Calculated properties

* Pd2Ta [Immm], (001) in-plane biaxial strain of +1.2%: PET-OMat-S (machine-learned potential) strain energy E_s 4.687 meV per atom, ⟨σ_∥⟩ (tension positive) 3.822 GPa
* Rh3RuMo2Si2 [I4mm], under uniaxial strain of -0.8% in the [110] direction: MACE-MPA-0 (machine-learned potential) strain energy E_s 1.007 meV per atom, σ (uniaxial, tension positive) -2.976 GPa
* cubic InP [F-43m], +2.4% [110]/[001] shear strain: Vashishta (force field) strain energy E_s 1.682 meV per atom, tangential stress 0.888 GPa
* SnIn [P4/mmm], under uniaxial strain of +2% in the [100] direction: DFT-r2SCAN (remark: doubtful: the k-mesh, or the interpolation on it, may be too coarse) strain energy E_s 2.520 meV per atom, σ (uniaxial, tension positive) 1.328 GPa